{"compound": "(101)-oriented α-cristobalite SiO2 with a single-silanol surface concentration of 4.9 × 10¹⁴ cm⁻²", "system": "C atom (in C12H15HfS; bonded to 3 H and C; one of 2 alike) of the adsorbed product of the step O-Hf(MeCp)2(OMe)* + H2S → O-Hf(MeCp)2(SH)* + MeOH (earlier: Hf(MeCp)2Me(OMe) binds at O-H and loses Me as CH4), at a coverage of 0.61/nm²", "method": "HSE06 ΔSCF on r²SCAN+rVV10 geometries", "remark": "its lab check passed, but had no case like this; the product may have lower forms", "core-level C 1s binding energy (from the vacuum level of the adsorbate-free surface, calibrated to one measured line) [eV]": 290.34}
{"compound": "Ru(0001)-(2×2) with 0.25 ML of O in hcp sites", "system": "C atom (in C11H13Hf; bonded to 3 H and Hf) of reacted HfCp2Me2 (split into C11H13Hf (on O) and CH3 (on Ru)), at a coverage of 0.99/nm²", "method": "r²SCAN ΔSCF on r²SCAN+rVV10 geometries", "remark": "its lab check passed, but had no case like this; other products may be lower", "core-level C 1s binding energy (from the Fermi level, calibrated to one measured line) [eV]": 282.65}